Simulation summary

Task: estimate the AM05 result for SrCa4CdTe6 [C2/m, no. 12].
Answer: theoretical direct gap Eg,dir 1.355 eV

Task: estimate the B3PW91 result for potassium hexabromotellurate [I4/m, no. 87].
Answer: theoretical direct gap Eg,dir 3.568 eV

Task: estimate the HSE06 hybrid DFT result for TlGa2AlAs4 [I-42m].
Answer: theoretical direct gap Eg,dir 0.911 eV, reciprocal of the direction-averaged inverse hole effective mass 0.125 m₀, Hill shear modulus 39.68 GPa, Hill-averaged Young's modulus 99.18 GPa, elastic tensor component C11 101.8 GPa and elastic tensor component C12 47.41 GPa

Task: estimate the DFT (PBEsol) result for In2AlP2N [Cm, no. 8] (remark: doubtful: the gap is so narrow that the bands may be crossed or inverted).
Answer: theoretical direct gap Eg,dir 0.101 eV

Task: estimate the MS2 result for AlBP2 [P-4m2, no. 115] (ε_biax = -1% in the (001) plane).
Answer: theoretical direct gap Eg,dir 1.256 eV

Task: estimate the GW (G0W0 from r2SCAN) result for CaSnSe2 [R-3m, no. 166] (cell parameters taken from SrSnSe2).
Answer: theoretical direct gap Eg,dir 1.728 eV

Task: estimate the TM result for LaBiO4 [C2/c, no. 15].
Answer: theoretical direct gap Eg,dir 1.116 eV

Task: estimate the rVV10 result for As2SnSe5 [P1, no. 1].
Answer: theoretical direct gap Eg,dir 1.004 eV

Q: What does HISS give for Cs2ZnGeCl6 [Fm-3m] (remark: doubtful: the cell's symmetry or starting geometry may have kept it from a lower structure)?
A: The theoretical direct gap Eg,dir is 4.089 eV and the reciprocal of the direction-averaged inverse hole effective mass is 0.630 m₀.

Task: estimate the HSE06+D3 result for TlCl2Br [Cm, no. 8].
Answer: theoretical direct gap Eg,dir 3.028 eV

Task: estimate the DFT-LDA result for Ba2HfS4 [I4/mmm].
Answer: theoretical direct gap Eg,dir 0.634 eV

Task: estimate the DSH result for ScGaAl2N4 [Pmm2, no. 25] (ε_biax = +3% in the (001) plane).
Answer: theoretical direct gap Eg,dir 4.486 eV